Computed values

the insertion of Al(NH2) into H3C-SiH3 by OrbMol (a learned potential, on PBE0 structures) => ΔE‡ for insertion 160.40 kJ/mol, ΔE of reaction -87.37 kJ/mol